Computed values

Q: What does r2SCAN give for Nb₉Ni₄Si (space group I4/mcm)?
A: The distance between nearest niobium atoms is 2.51 Å, the distance between nearest nickel atoms is 2.51 Å and the distance between nearest silicon atoms is 2.51 Å.

Q: What does r²SCAN+U shifted to the HSE06 gap give for FeCrO₄F (space group C2/c)?
A: The lowest photon energy with direct absorption coefficient α_dir ≥ 1 μm⁻¹ is 3.37 eV, the calculated absorption threshold measured from the band-gap energy is 0.14 eV, the lowest photon energy with direct absorption coefficient α_dir ≥ 10 μm⁻¹ is 3.46 eV, the optical absorption coefficient for vertical transitions at a wavelength of 589 nm is 0.00 per μm and the theoretical maximum power conversion efficiency of a 0.5 μm thick solar cell from direct absorption is 1.8 %.

Task: estimate the HSE06 result for Rb3(B12H12)Br (space group R-3m).
Answer: calculated VBM–CBM gap 6.11 eV

Q: What does r2SCAN give for VNi (space group Pmma)?
A: The reflectance trough wavelength is 660 nm and the reflectance at the dip minimum is 58 %.

Task: estimate the r2SCAN result for V₆CrSn (space group Pm3̄).
Answer: V spin moment magnitude (with SOC) 0.32 μB, Cr spin moment magnitude (with SOC) 2.21 μB and total ms (with SOC) 0.09 μB per formula unit

Task: estimate the r2SCAN result for Mn₄CoPt₁₅ (space group P4/mmm).
Answer: local magnetic moment on Co 2.36 μB

Q: What does r2SCAN give for Pt₆Cu₅Sn (space group Immm)?
A: The V/N is 14.1 Å³/atom.

Q: What does r²SCAN+U shifted to the HSE06 gap give for Ba₂PmMoO₆ (space group C2/m) (remark: 4f levels left out)?
A: The calculated absorption threshold measured from the band-gap energy is 1.81 eV, the lowest photon energy with direct absorption coefficient α_dir ≥ 10 μm⁻¹ is 3.11 eV, the optical absorption coefficient for vertical transitions at a wavelength of 589 nm is 0.55 per μm and the theoretical maximum power conversion efficiency of a 0.5 μm thick solar cell from direct absorption is 12.8 %.